| Compound | Symmetry | Case | Theory | Remark | Result |
|---|---|---|---|---|---|
| cubic diamond (carbon) | - | substitutional nickel, charge -1, spin 3/2, about Td symmetry, nucleus: C with 4 C at 1.54 to 1.55 Å, 2.95 Å from the atom with the most spin, mean of 12 alike | DD-PBE0 on HSE06 geometries | - | isotropic HFCC for ¹³C 2.25 MHz; anisotropic ¹³C HFC A_aniso (A∥ = A_iso + 2A_aniso) 0.44 MHz; Voronoi spin population of the atom 0.010 electrons |
| 4H-silicon carbide | - | silicon vacancy next to silicon-site vanadium, 4H polytype, charge -2, spin 1/2, on the hexagonal site of Si and the quasi-cubic site of Si, about C1 symmetry, nucleus: C with 4 Si at 1.88 to 1.91 Å, 2.93 Å from the atom with the most spin | DFT-HSE06 | the ground state is unsure | isotropic HFCC for ¹³C 13.5 MHz; anisotropic ¹³C HFC A_aniso (A∥ = A_iso + 2A_aniso) 5.69 MHz; Voronoi spin population of the atom 0.048 electrons; integrated s spin density inside the atomic PAW sphere 0.003 electrons; site-projected net spin of p character (PAW sphere) 0.029 electrons |
| α-alumina | R3̄c | aluminum-site silicon next to aluminum-site carbon, charge +1, spin 1/2, about C3 symmetry, nucleus: C with 3 O at 1.39 Å, part of the defect and with the most spin | DFT-HSE06 | - | isotropic HFCC for ¹³C 384 MHz; anisotropic ¹³C HFC A_aniso (A∥ = A_iso + 2A_aniso) 80.2 MHz; Voronoi spin population of the atom 0.677 electrons; integrated s spin density inside the atomic PAW sphere 0.063 electrons; site-projected net spin of p character (PAW sphere) 0.399 electrons |